Computed values

At the LDA level, a nitrogen atom occupying a carbon lattice site in zirconium carbosulfide MAX phase (1 in 8) shows an electronic DOS in a window of about ±0.4 eV centered on the Fermi energy of 0.276 states/eV per atom.